According to r2SCAN+rVV10, a shorted thin-film capacitor of wurtzite-structured Al0.67Sc0.33N(0001) with Ti-terminated TiN(111) as top and bottom electrodes (8 cation planes thick, ordered alloy with zigzag chains of the rarer cation, rock-salt TiN strained to fit the film, abrupt single-domain model, with 1/3 N removed and 1/3 O added for each outermost cation at its top interface, polarized toward the top interface, planes counted from the interface that the polarization points away from) (remark: not checked against measurements; the electrode is strained by up to 5.6%) has a mean cation Bader charge in cation plane 1 of 2.14 e, a mean cation Bader charge in cation plane 2 of 2.23 e, a mean cation Bader charge in cation plane 3 of 2.23 e, a mean cation Bader charge in cation plane 4 of 2.23 e, a mean cation Bader charge in cation plane 5 of 2.23 e and a mean cation Bader charge in cation plane 6 of 2.22 e. According to r2SCAN+rVV10, a short-circuited V(001)/PbZr0.5Ti0.5O3(001)/V(001) capacitor with a tetragonal P4mm film (17 cation planes thick, ending in (Zr,Ti)O2, ordered alloy, bcc V strained to fit the film, abrupt single-domain model, planes counted from the interface that the polarization points away from) (remark: not checked against measurements; the electrode is strained by up to 5.3%) has a mean cation Bader charge in cation plane 1 of 2.31 e, a mean cation Bader charge in cation plane 2 of 1.40 e, a mean cation Bader charge in cation plane 3 of 2.45 e, a mean cation Bader charge in cation plane 4 of 1.40 e, a mean cation Bader charge in cation plane 5 of 2.46 e and a mean cation Bader charge in cation plane 6 of 1.40 e. At the r2SCAN+rVV10 level, a shorted capacitor of polar (Pca21) Hf0.5Zr0.5O2 (001) between Ta-ended TaN(111) electrodes (8 cation planes thick, ordered alloy, rock-salt TaN strained to fit the film, abrupt single-domain model, polarization counted from cubic fluorite, with 1/2 O removed for each outermost cation at its top interface, polarized toward the top interface, planes counted from the interface that the polarization points away from) (remark: not checked against measurements; an electrode reconstructed) shows a mean cation Bader charge in cation plane 1 of 2.28 e, a mean cation Bader charge in cation plane 2 of 2.66 e, a mean cation Bader charge in cation plane 3 of 2.67 e, a mean cation Bader charge in cation plane 4 of 2.67 e, a mean cation Bader charge in cation plane 5 of 2.67 e and a mean cation Bader charge in cation plane 6 of 2.67 e. According to r2SCAN+rVV10, a polar Pca2_1 ZrO2(111) slab between the (0001) faces of two ruthenium electrodes shorted together (6 cation planes thick, hcp Ru strained to fit the film, abrupt single-domain model, polarization counted from cubic fluorite, with 1/2 F added for each outermost cation at its top interface, polarized toward the top interface, planes counted from the interface that the polarization points away from) (remark: not checked against measurements; the film became distorted at an interface) has a mean cation Bader charge in cation plane 1 of 2.58 e, a mean cation Bader charge in cation plane 2 of 2.68 e, a mean cation Bader charge in cation plane 3 of 2.68 e, a mean cation Bader charge in cation plane 4 of 2.68 e, a mean cation Bader charge in cation plane 5 of 2.68 e and a mean cation Bader charge in cation plane 6 of 2.61 e. At the r2SCAN+rVV10 level, a short-circuited asymmetric capacitor of tetragonal PbTiO3 (001) (P4mm) on SrRuO3(001) with SrO termination, topped by Pd(001) (17-cation-plane film with TiO2 terminations, cubic-perovskite SrRuO3 and fcc Pd matched to the film in-plane lattice, sharp interfaces, single domain, P pointing toward the bottom interface, planes counted from the top) (remark: not checked against measurements) shows a mean cation Bader charge in cation plane 1 of 2.23 e, a mean cation Bader charge in cation plane 2 of 1.44 e, a mean cation Bader charge in cation plane 3 of 2.30 e, a mean cation Bader charge in cation plane 4 of 1.43 e, a mean cation Bader charge in cation plane 5 of 2.31 e and a mean cation Bader charge in cation plane 6 of 1.43 e. At the r2SCAN+rVV10 level, a wurtzite-structured Al0.86B0.14N(0001) thin film with tungsten-terminated WN(0001) top and bottom electrodes shorted together (8 cation planes thick, ordered alloy with zigzag chains of the rarer cation, NiAs-type WN strained to fit the film, single domain, planes counted from the interface that the polarization points away from) (remark: not checked against measurements; the electrode is strained by up to 5.5%; an interface reacted) shows a mean cation Bader charge in cation plane 1 of 2.36 e, a mean cation Bader charge in cation plane 2 of 2.36 e, a mean cation Bader charge in cation plane 3 of 2.36 e, a mean cation Bader charge in cation plane 4 of 2.36 e, a mean cation Bader charge in cation plane 5 of 2.36 e and a mean cation Bader charge in cation plane 6 of 2.36 e. At the r2SCAN+rVV10 level, a shorted capacitor of wurtzite Al0.67Sc0.33N (0001) on Mo(110) and under W(110) (8 cation planes thick, ordered alloy with zigzag chains of the rarer cation, bcc Mo and bcc W strained to fit the film, abrupt single-domain model, polarized away from the top interface, planes counted from the interface that the polarization points away from) (remark: not checked against measurements) shows a mean cation Bader charge in cation plane 1 of 2.18 e, a mean cation Bader charge in cation plane 2 of 2.22 e, a mean cation Bader charge in cation plane 3 of 2.23 e, a mean cation Bader charge in cation plane 4 of 2.23 e, a mean cation Bader charge in cation plane 5 of 2.23 e and a mean cation Bader charge in cation plane 6 of 2.22 e.